First-principles data

4H-SiC(000-1), with one H on each top C atom, after replacing 3.1 H per nm² by I, 0.98 nm² cell | r²SCAN+rVV10 (remark: on the hexagonally stacked one of this polytype's two terraces) | average Bader charge on added I atoms coordinated to 1 C: -0.01 e | r(I-C), average bond length for added I atoms bonded to 1 C: 2.187 Å
Br/Al(100) with 0.8 Br atoms nm⁻² adsorbed on the originally clean surface, surface area of 1.27 nm² per cell | r²SCAN+rVV10 | average Bader charge on added Br atoms coordinated to 2 Al: -0.84 e | r(Br-Al), average bond length for added Br atoms bonded to 2 Al: 2.560 Å
initially bare monoclinic WO3 (001) surface after exchanging 0.9 O nm⁻² for 2 F apiece, surface area of 1.08 nm² per cell | r²SCAN+rVV10 | average Bader charge of added F bonded to 2 W, at least one of which lies more than 0.6 Å above it: -0.72 e | average distance between added F and its bonded W neighbors (2 in all, at least one more than 0.6 Å above it): 2.142 Å
clean hexagonal La2O3(0001) after uptake of 3.3 HCl/nm², surface area of 1.20 nm² per cell | r²SCAN+rVV10 (remark: a rebuilt layer, which a real surface needn't reach) | average Bader charge on added Cl atoms coordinated to 3 La: -0.77 e | r(Cl-La), average bond length for added Cl atoms bonded to 3 La: 3.004 Å